Ga2IrO6 (space group P312, No. 149) was studied in r²SCAN, where its shear modulus equals 91 GPa and its Young's modulus equals 237 GPa. ZrMnSi (space group Pnma) was studied in r²SCAN, where its shear modulus equals 99 GPa and its Young's modulus equals 237 GPa. FeNi2Si3 (space group Pnma) was studied in r²SCAN, where its shear modulus equals 101.3 GPa and its Young's modulus equals 255 GPa. Cu8Al4CrGeO14 (space group Cm, No. 8) was studied in r²SCAN, where its shear modulus equals 66 GPa and its Young's modulus equals 175 GPa. Within r2SCAN+rVV10, CrMo4O15 (space group P1, No. 1) is found to have a shear modulus of 33.1 GPa and a Young's modulus of 79.1 GPa. Within r2SCAN+D4, Ge2As2Te5 (space group P-3m1, No. 164) is found to have a shear modulus of 27 GPa and a Young's modulus of 66 GPa. Within r2SCAN+U, Li2Mn(CO3)2(O2) (space group P-1, No. 2) is found to have a shear modulus of 30 GPa and a Young's modulus of 75 GPa. Nb2Mn2Si (space group C2/m, No. 12) was studied in r²SCAN, where its shear modulus equals 119 GPa and its Young's modulus equals 283 GPa.